Calculations on HgZn4Te5 (I-4m2) with Stillinger-Weber (force field) yield a GH of 18.44 GPa, a VRH Young's modulus of 49.19 GPa, an elastic constant C11 of 77.30 GPa, an elastic constant C12 of 32.18 GPa, an elastic constant C13 of 38.78 GPa and an elastic constant C33 of 68.77 GPa.

Calculations on Li₂In₂Se₃Te (C2) with r²SCAN+D3(BJ)-ATM yield a formation energy per atom of -0.97 eV atom⁻¹.

With PET-MAD-S 1.6 (machine-learned potential), we obtain for epsilon-FeSi (P213) (+3% biaxial strain in the (001) plane) an energy relative to the unstrained structure of 22.27 meV per atom and an avg. in-plane stress (+ = tension) of 10.47 GPa.

With r²SCAN+SOC, we obtain for LaCu₃ (R-3m) (using the SrCu₃ cell parameters) a N(E) within ~0.2 eV of EF of 0.681 states/eV per atom and a mean Fermi velocity ⟨vF⟩ of 4.297 10⁵ m/s.